First-principles data

| formula | space group | system | theory | result |
|---|---|---|---|---|
| MgCd6ZnS8 | P-42m | at 1 GPa | PET-OMat-S (machine-learned potential) | volume 24.5 Å³/atom |
| Fe9Co2Ni | P4/mmm | - | HSE06 | density of states within about 0.4 eV of the Fermi level 0.315 states/eV per atom; spin polarisation near the Fermi level -21.59 %; shear modulus (Hill average) 93.33 GPa; Young's modulus (Hill average) 234.6 GPa; elastic constant C11 314.5 GPa; elastic constant C12 62.02 GPa |
| SnSc6Te10 | R-3m | +1.5% biaxial strain in the (0001) plane | HSE06+D3 | volume 31.1 Å³/atom |
| Be3Hg3SeTe5 | P3m1 | - | r²SCAN | volume 27.8 Å³/atom |
| In5AsSb4 | R-3m | - | PET-MAD-S 1.6 (machine-learned potential) | elastic constant C44 37.99 GPa; Poisson's ratio (Hill average) 0.288; longitudinal speed of sound in a polycrystal 3.537 km/s; transverse speed of sound in a polycrystal 1.928 km/s; elastic Debye temperature 213.3 K |
| HfV2N2 | Immm | - | PBEsol | formation energy -1.33 eV/atom |
| ScCo5 | P6/mmm | - | LDA | density of states within about 0.2 eV of the Fermi level 1.809 states/eV per atom; spin polarisation near the Fermi level -54.51 %; largest spin moment on one atom 1.308 μB |
| InSbO2 | R-3m | - | MS0 | density of states within about 0.2 eV of the Fermi level 0.150 states/eV per atom; mean Fermi velocity 12.71 10⁵ m/s |
| Lu6CN2 | C2/m | - | r²SCAN | calculated band gap 0.00 eV |
| RbIrSbO6 | P312 | - | PBEsol | net magnetic moment 0.17 μB/atom |
| CaHfN2 | Pmmn | - | BLYP | lowest optical phonon at the zone centre (negative if imaginary) -36.93 cm⁻¹ |
| Na2TaBiSe6 | R-3 | - | PBEsol | volume 25.8 Å³/atom |